First-principles data

- a-InGaZnO4, O atom (bonded to 2 In, 1 Ga and 1 Zn; 2.80 Å from the defect) at interstitial H (charge -1; as a hydroxyl; nearest metals Ga at 2.5 Å, Ga at 2.7 Å, In at 2.7 Å, Zn at 2.7 Å and Ga at 2.8 Å): LAK on r2SCAN geometries (remark: such values missed their lab check; a learned potential made the glass; it may ionize in a larger cell; metals trap two of the electrons, and in HSE06 such forms are almost never as stable as charge +1; includes a lasting rearrangement of the glass) ¹⁷O quadrupolar coupling constant C_Q -1.92 MHz